Calculated properties

| Formula | Symmetry | Case | Method | Remark | Result |
|---|---|---|---|---|---|
| Li2SnF6 (lithium hexafluorostannate) | P-31m | uniaxial [11-20] strain of +1%, laterally clamped | PBE | - | strain energy E_s 0.287 meV atom⁻¹; uniaxial stress (tension positive) 0.877 GPa |
| Cd5ZnS6 | P3m1 | -1% (0001) biaxial strain | PBE | - | strain energy E_s 1.399 meV atom⁻¹; average in-plane stress (σ_xx + σ_yy)/2 (tensile > 0) -0.925 GPa |
| L10 AgAu | - | uniaxial [100] strain of +2%, laterally clamped | PET-OMat-S (machine-learned potential) | - | strain energy E_s 2.959 meV atom⁻¹; uniaxial stress (tension positive) 2.591 GPa |
| Bi4Te2Se | R-3m | +0.8% [1-100] uniaxial strain | GFN1-xTB (tight binding) | - | strain energy E_s 0.121 meV atom⁻¹; uniaxial stress (tension positive) 0.195 GPa |
| Ga6P5As | P3m1 | -1% biaxial strain in the (0001) plane | GFN1-xTB (tight binding) | - | strain energy E_s 2.229 meV atom⁻¹; average in-plane stress (σ_xx + σ_yy)/2 (tensile > 0) -1.605 GPa |
| Ge2SeTe | Cm | -0.75% [010] uniaxial strain | PBEsol | - | strain energy E_s 0.396 meV atom⁻¹; uniaxial stress (tension positive) -0.623 GPa |
| HgGeTe2 | - | 2D slab, biaxially strained in plane by +1.2% | RPBE | - | strain energy E_s 1.872 meV atom⁻¹; average in-plane stress (tensile positive) 0.595 N/m |
| SnSe | - | sheet, -1% biaxial strain in its plane | PET-OMat-S (machine-learned potential) | - | strain energy E_s 1.627 meV atom⁻¹; average in-plane stress (tensile positive) -0.572 N/m |
| HfMo3N4 | P-3m1 | +2.25% shear strain between [1-100] and [0001] | PET-MAD-S 1.6 (machine-learned potential) | - | strain energy E_s 3.858 meV atom⁻¹; shear stress τ 5.248 GPa |
| PdNiSi2 | Pmc2_1 | -2.4% [100] uniaxial strain | r2SCAN | doubtful | strain energy E_s 2.568 meV atom⁻¹ |
| HfTiGe2 | Pmma | biaxially strained by +3.6% in the (001) plane, cell otherwise fixed | MACE-MPA-0 (machine-learned potential) | doubtful | strain energy E_s 44.13 meV atom⁻¹; average in-plane stress (σ_xx + σ_yy)/2 (tensile > 0) 9.892 GPa |
| Ag3Sb | Pmm2 | +2% uniaxial strain along [001] | PBEsol | doubtful | strain energy E_s 1.208 meV atom⁻¹ |